At the rev-vdW-DF2 level, Mo(PhEt)2 adsorbed on Mo(321) precovered with 9.0 NH per nm² (1.67 nm² cell, PhEt: ethylbenzene) (remark: this method missed its lab check on clean surfaces; the search may have missed a lower arrangement of the layer) shows an E_ads (negative if bound) of -0.70 eV.